Simulation summary

B$_{2}$NP in P3m1, trigonal, (11$\bar{2}$0) slab, 5.8 Å thick by optB88-vdW -> electron affinity 4.5 eV
Mg$_{2}$Zn$_{4}$S$_{3}$Te$_{3}$ in Cm, monoclinic, (010) slab, 6.2 Å thick by PBEsol+D3(BJ) -> ionization energy 5.9 eV
GaAlBAs$_{3}$ in P3m1, trigonal, (11$\bar{2}$0) slab, 9.6 Å thick by SCAN -> ionization energy 5.2 eV
MgHgSeTe in P3m1, neutral O interstitial, 36-atom cell, from the pure elements by SevenNet-0 (machine-learned potential) -> defect formation energy -1.3 eV